Simulation summary

When the intermediate in the aqueous cleavage of the Ge-O bond of Ge(OH)3-OH by HF with H3O⁺ (3 further explicit waters, etchant at 1 mol/L, its parts already together, associative path; at this point: adduct) is calculated with ωB97M-V/SMD//B3LYP-D4, the Wiberg bond order between the central Ge and the leaving O is 0.41, the charge of the central Ge in Knizia's intrinsic atomic orbital scheme is 1.79 e, the IAO charge on the leaving O is -0.69 e and the Wiberg bond index (WBI) for the new Ge-F bond is 0.51.

We ran ωB97M-V/SMD//B3LYP-D4 on the first intermediate in the aqueous cleavage of the Ge-O bond of Ge(OH)3-OSiH3 (a cluster model of SiGe's oxide) by HF (1 further explicit water, etchant at 1 mol/L, associative path; at this point: adduct) (remark: a structure keeps a stray imaginary mode) and found that its Wiberg bond order between the central Ge and the leaving O is 0.70, its charge of the central Ge in Knizia's intrinsic atomic orbital scheme is 1.78 e, its IAO charge on the leaving O is -0.99 e and its Wiberg bond index (WBI) for the new Ge-F bond is 0.51.

We ran ωB97M-V/SMD//B3LYP-D4 on the third transition state in the aqueous cleavage of the Ge-O bond of Ge(OH)3-OSiH3 (a cluster model of SiGe's oxide) by HF (2 further explicit waters, etchant at 1 mol/L, associative path; at this point: Ge-O breaks) and found that its Wiberg bond order between the central Ge and the leaving O is 0.11, its charge of the central Ge in Knizia's intrinsic atomic orbital scheme is 1.81 e and its IAO charge on the leaving O is -0.90 e.

We ran ωB97M-V/SMD//B3LYP-D4 on the GeH(SiH3)2-OH cluster (model for SiGe) at the second transition state of aqueous Ge-O bond cleavage by acid hydrolysis with H3O⁺ (3 further explicit waters, etchant at 1 mol/L, associative path; at this point: Ge-O breaks and H transfer) and found that its Wiberg bond order between the central Ge and the leaving O is 0.11, its charge of the central Ge in Knizia's intrinsic atomic orbital scheme is 0.45 e and its IAO charge on the leaving O is -0.75 e.

We ran ωB97M-V/SMD//B3LYP-D4 on the second intermediate in the aqueous cleavage of the Ge-O bond of GeF3-OSi(OH)3 (a cluster model of a silicate of Ge) by acid hydrolysis with H3O⁺ (3 further explicit waters, etchant at 1 mol/L, associative path; at this point: adduct) and found that its Wiberg bond order between the central Ge and the leaving O is 0.63, its charge of the central Ge in Knizia's intrinsic atomic orbital scheme is 1.85 e and its IAO charge on the leaving O is -1.00 e.

When the third intermediate in the aqueous cleavage of the Ge-O bond of Ge(OH)F2-OSiH3 (a cluster model of SiGe's oxide) by H3PO4 (3 further explicit waters, etchant at 1 mol/L, associative path; at this point: adduct) is calculated with ωB97M-V/SMD//B3LYP-D4, the Wiberg bond order between the central Ge and the leaving O is 0.42, the charge of the central Ge in Knizia's intrinsic atomic orbital scheme is 1.79 e and the IAO charge on the leaving O is -0.84 e.

When the intermediate in the aqueous cleavage of the Ge-O bond of Ge(GeH3)3-OH (a cluster model of germanium) by water (3 further explicit waters, in pure water, associative path; at this point: adduct) is calculated with ωB97M-V/SMD//B3LYP-D4, the Wiberg bond order between the central Ge and the leaving O is 0.30, the charge of the central Ge in Knizia's intrinsic atomic orbital scheme is 0.37 e and the IAO charge on the leaving O is -0.72 e.

We ran ωB97M-V/SMD//B3LYP-D4 on the first transition state in the aqueous cleavage of the Ge-O bond of Ge(OH)3-OH by OH⁻ (3 further explicit waters, etchant at 1 mol/L, associative path; at this point: Ge-O forms and H transfer) and found that its Wiberg bond order between the central Ge and the leaving O is 0.72, its charge of the central Ge in Knizia's intrinsic atomic orbital scheme is 1.71 e, its IAO charge on the leaving O is -0.89 e and its WBI of the forming Ge–O bond is 0.29.